{"formula": "beta-V2O5", "sg": "P2_1/m, #11", "case": "vanadium-site hafnium", "xc": "the study of a defect (r2SCAN+rVV10, along one configuration coordinate)", "full width at half maximum of the defect emission at 300 K [eV]": 0.64, "defect electron-phonon coupling strength (Huang-Rhys S)": 15.8}
{"formula": "pseudobrookite-type Ga2TiO5", "xc": "hybrid DFT (HSE06)", "heat of formation [eV per atom]": -2.39}
{"formula": "SrSiTeO6", "sg": "P312", "xc": "r2SCAN+rVV10", "modulus of rigidity (G) [GPa]": 65, "elastic modulus (E) [GPa]": 166}
{"formula": "Zn2TeSe", "sg": "R3m, #160", "case": "zinc-site antimony", "xc": "the study of a defect in HSE06 (with r2SCAN's lattice and size correction)", "donor ionisation energy E_C − E_D calculated with HSE06 [eV]": 0.39, "acceptor transition level of the defect above the valence band maximum (HSE06) [eV]": 1.39, "deepest defect energy level above the VBM or below the CBM, whichever is closer (DFT-HSE06) [eV]": 0.39}
{"formula": "CoTaTe2", "sg": "P2_1/c, #14", "xc": "optB88-vdW", "mass density [g cm⁻³]": 8.90, "energy relative to the most stable decomposition products [meV per atom]": 85, "N(E_F) [per eV per atom]": 0.47}
{"formula": "Sm2ZrS5", "sg": "Pnma", "xc": "r2SCAN+rVV10", "bulk modulus B [GPa]": 91}
{"formula": "KCuZnTe2", "sg": "I-4m2, #119", "xc": "an optimally tuned hybrid (PBE-based)", "tuned short-range Fock exchange fraction α [%]": 31.5, "Wannier spread Ω of the orbital used for tuning [Å²]": 3.27}
{"formula": "BaLa2MgO5", "sg": "I4/mcm, #140", "xc": "DFT (r2SCAN)", "magnetic moment per atom [μ_B/atom]": 0.00}
{"formula": "Fe2CoAl", "sg": "Immm", "xc": "DFT (r2SCAN)", "elongation of the Wulff polyhedron": 1.001, "flatness of the Wulff polyhedron": 1.01, "percentage area of the main crystallographic form in the equilibrium habit [%]": 41, "average surface energy of the equilibrium crystal shape [J m-2]": 2.35, "E_f of a 5 nm nanoparticle [eV per atom]": -0.022, "sphericity of the Wulff shape": 0.96}
{"formula": "PbZn11Ti24O60", "sg": "Imm2, #44", "xc": "DFT (r2SCAN)", "mean atomic volume [Å³/atom]": 13.4}
{"formula": "CrTiO3(OH)", "sg": "Pmc2_1, #26", "xc": "r2SCAN+U", "heat of formation [eV per atom]": -2.50}
{"formula": "Li2Zn2W2O9", "sg": "P2_1/c, #14", "case": "spin-restricted", "xc": "DFT (r2SCAN)", "mass density [g cm⁻³]": 6.88, "cohesive energy (E_coh) [eV per atom]": 5.34}
{"formula": "Ag8Cd16Ga7AsS32", "sg": "Cm, #8", "xc": "r2SCANh", "computed bandgap energy [eV]": 1.59}
{"formula": "tetragonal LaVO4", "xc": "r2SCAN+rVV10", "splitting between the lowest and next conduction bands at the conduction band minimum [eV]": 0.75, "closest approach in energy of the top valence band to the next lower band around the VBM [eV]": 0.00, "hole effective mass in the lightest direction [m_e]": 1.90, "hole effective mass in the heaviest direction [m_e]": 2.98, "splitting between the spin-up and spin-down valence band maxima [eV]": 0.00, "energy separation to the next band at the valence band maximum [eV]": 0.18}
{"formula": "half-Heusler ZrIrAs", "xc": "DFT (r2SCAN)", "magnetic moment per atom [μ_B/atom]": 0.00}
{"formula": "Ba16O15Cl", "sg": "Im-3m, #229", "xc": "r2SCAN0", "computed bandgap energy [eV]": 0.00}